Simulation summary

According to PBE0-D3(BJ)//ωB97X-D3(BJ), the gas-phase dissociation SiH2FCl → SiH2Cl + F (remark: not checked against measurements) has a bond dissociation energy at 0 K of 6.32 eV.
At the B2GP-PLYP-D3(BJ)//ωB97X-D3(BJ) level, the gas-phase dissociation Hf(CH2tBu)Cl3 → Hf(CH2tBu)Cl2 + Cl (remark: not checked against measurements) shows a bond dissociation energy at 0 K of 5.44 eV.
At the ωB97M-V//ωB97X-D3(BJ) level, gas-phase GeFI2 fragmenting into GeFI and atomic iodine (remark: not checked against measurements) shows a bond dissociation energy at 0 K of 0.72 eV.
At the r2SCAN-D4//ωB97X-D3(BJ) level, gas-phase ReCl3 fragmenting into ReCl2 and atomic chlorine (remark: not checked against measurements) shows a bond dissociation energy at 0 K of 3.49 eV.
According to PBE0-D3(BJ)//ωB97X-D3(BJ), the gas-phase dissociation BH2(OSiMe3) → BH2 + OSiMe3 (remark: not checked against measurements) has a bond dissociation energy at 0 K of 6.36 eV.
According to r2SCAN-D4//ωB97X-D3(BJ), the gas-phase dissociation c-C4H2F6 → C4HF6 (SMILES FC1(F)[CH]C(F)(F)C1(F)F) + H (parent molecule: 1,1,2,2,3,3-hexafluorocyclobutane) (remark: not checked against measurements) has a bond dissociation energy at 0 K of 4.18 eV.
According to ωB97M-V//ωB97X-D3(BJ), the gas-phase dissociation C2F5Cl → CF2ClCF2 + F (parent molecule: chloropentafluoroethane) (remark: not checked against measurements) has a bond dissociation energy at 0 K of 5.32 eV.
At the CCSD(T)//ωB97X-D3(BJ) level, gas-phase GeH(OH)2 fragmenting into Ge(OH)2 and atomic hydrogen (remark: not checked against measurements) shows a bond dissociation energy at 0 K of 1.06 eV.